Mo(110) with one threefold-site O atom per two top-layer Mo atoms (2×1 periodicity), surface Mo atom (bonded to O and 10 Mo, and to C of the adsorbate; 1.0 Å below the adsorbate-free surface's top heavy atom) beside intact adsorbed MgCp2, coverage 0.89 per nm² by r2SCAN on r2SCAN+rVV10 geometries (remark: partly dissociated, with a bond stretched by over 18%) => Bader effective charge of molybdenum in the ground state 0.50 e, Mo Bader charge (core-hole state, incl. hole charge) 0.06 e